Pd5ScSb (space group P4/mmm) by DFT-LDA => near-Fermi-level density of states (DOS, window half-width ≈ 0.2 eV) 0.222 states/eV per atom